Calculated properties

Calculations on the (100) facet of monoclinic Ti₅VN₆ (C2/m) (6.3 Å film) with DFT (PBEsol) yield a density of states within about 0.2 eV of the Fermi level of 0.430 states/eV per atom.
With PBE+D3(BJ), we obtain for a 2D sheet of monoclinic HfZrS₂Te₂ (Pm) (1 layer) (remark: doubtful) a density of states within about 0.2 eV of the Fermi level of 0.207 states/eV per atom.